Simulation summary

With r²SCAN, we obtain for orthorhombic BaCuH3 (Cmc21, No. 36) a m_h* (∥ c) of 0.74 m_0, a hole mass along the a-axis of 0.78 m_0 and a hole effective mass along the b axis of 1.2 m_0.
With r2SCAN+rVV10, we obtain for cubic Ca4Bi3 (I-43d, No. 220) a calculated E_gap of 0.00 eV.
With r2SCAN with spin–orbit coupling, we obtain for tetragonal SiO2 (silicon(IV) oxide) (I-42d, No. 122) an E_g (r2SCAN+SOC) of 6.55 eV. In the lab, SiO2 (phase not stated) shows a band gap of 9.0 eV (indirect).
Calculations on trigonal Ti3TeSe6 (P-3m1, No. 164) with r2SCAN+rVV10 yield a titanium 3d occupation number per atom of 2.7, a normalized first moment of the occupied Ti 3d projected density of states about E_F of -2.94 eV, a tellurium 5s occupation number per atom of 2.0, a normalized first moment of the occupied Te 5s projected density of states about E_F of -10.50 eV, a tellurium 5p occupation number per atom of 4.0 and a normalized first moment of the occupied Te 5p projected density of states about E_F of -1.78 eV.
Calculations on triclinic C26H20N2O4S4 (P-1, No. 2) with r2SCAN+rVV10 yield a carbon 2p occupation number per atom of 2.6, a normalized first moment of the occupied C 2p projected density of states about the VBM of -5.59 eV, a hydrogen 1s occupation number per atom of 0.7, a normalized first moment of the occupied H 1s projected density of states about the VBM of -5.77 eV, an oxygen 2p occupation number per atom of 4.6 and a normalized first moment of the occupied O 2p projected density of states about the VBM of -4.30 eV.
Calculations on cubic Fe11Si5 (Pm-3m, No. 221) with r²SCAN yield an unscreened plasma frequency of 3.70 eV, a Fermi-surface rms average of v_F of 3.25 ×10⁵ m/s, a bulk resistivity × electron mean free path of 12.6 ×10⁻¹⁶ Ω m² and a current spin polarization of 9 %.
Calculations on monoclinic Na2ZrMo3O12 (C2/c, No. 15) with r²SCAN yield a hole effective mass at 4° from the c axis of 4.5 m_0, a hole effective mass along the b axis of 6.6 m_0 and a hole effective mass at 4° from the normal to the bc plane of 10 m_0.
With HSE06, we obtain for rhombohedral BiAlO3 (R-3c, No. 167) a calculated minimum direct band gap of 3.69 eV, a bandgap calculated with spin–orbit coupling (SOC) of 3.04 eV and a calculated smallest direct gap including spin–orbit coupling (SOC) of 3.14 eV.
Calculations on tetragonal Ni12IrGe3 (P4/mmm, No. 123) with r²SCAN yield a nickel 3d occupation number per atom of 8.8, a normalized first moment of the occupied Ni 3d projected density of states about E_F of -2.15 eV, an iridium 5d occupation number per atom of 8.0, a normalized first moment of the occupied Ir 5d projected density of states about E_F of -3.60 eV, a germanium 4s occupation number per atom of 1.5 and a normalized first moment of the occupied Ge 4s projected density of states about E_F of -9.93 eV.
With HSE06, we obtain for trigonal CsNpVI6 (P312, No. 149) a calculated E_gap of 3.51 eV.
Calculations on orthorhombic CaIn2Se4 (Cmcm, No. 63) with HSE06 yield a calculated E_gap of 0.84 eV.
With r²SCAN, we obtain for orthorhombic SrIr2Zn5 (Immm, No. 71) a principal component of the electric field gradient at the strontium site of 8.34 ×10²¹ V/m², a (V_xx − V_yy)/V_zz at the Sr site of 0.10, a Sr quadrupolar coupling constant C_Q (absolute value) of 61.5 MHz and a highest NQR transition frequency for Sr of 10.2 MHz.
Calculations on YScCTe (P-3m1) with r²SCAN yield a principal component of the electric field gradient at the tellurium site of 8.26 ×10²¹ V/m² and a (V_xx − V_yy)/V_zz at the Te site of 0.00.
With r²SCAN, we obtain for Ca2GaSi (Amm2) a σ_abs/V for a small spherical nanoparticle in water at λ = 400–700 nm of 15 μm²/μm³ and a σ_abs/V for a small spherical nanoparticle in water at λ = 700–1350 nm of 5.4 μm²/μm³.
With r²SCAN, we obtain for BaO3 (Aea2) a nearest-neighbour O–O distance of 1.45 Å and a Ba–O nearest-neighbor distance of 2.69 Å.
With r²SCAN, we obtain for monoclinic LaCuAg2 (C2/c, No. 15) a Cu–Ag nearest-neighbor distance of 2.66 Å and a La–Cu nearest-neighbor distance of 3.08 Å.